Calculated properties

With RPBE, we obtain for the (001) face of Ca<sub>2</sub>La<sub>4</sub>CoGe<sub>5</sub> [#11] (remark: on (001), next to Ca, Co and La) a RPBE dissociative adsorption energy of N<sub>2</sub> (adjacent fragments) of -2.22 eV. Calculations on the (0001) face of Mg<sub>6</sub>Zr<sub>2</sub>C [#164] with RPBE (remark: on (0001), next to Mg) yield a RPBE dissociative adsorption energy of N<sub>2</sub> (adjacent fragments) of -1.94 eV.